* CdGePBi (#160): DFT (PBE) volume 26.4 Å3/atom